Computed values

DFT (PBEsol) predicts that Ga3PAs2 (I-4m2) has an electron effective mass of 0.05 m₀.
DFT (PBEsol) predicts that intermetallic Mn3Fe3Co2 (P-4m2) (remark: doubtful) has a heat of formation of 0.1 eV per atom.
Experiment gives La2O3 (C-form, Ia-3) an optical gap of 5.6 eV (film, onset of strong absorption, UV absorption edge). DFT-LDA gives hexagonal La2O3 ([1-100], [11-20] shear strain component = +6.75%) a calculated lowest direct bandgap of 3.851 eV.
DFT (PBEsol) predicts that LuInGa2O6 (lutetium indium gallium oxide) (R3) (biaxial ε_∥ = -1.6%, (0001) plane) has an average volume per atom of 11 Å^3/atom.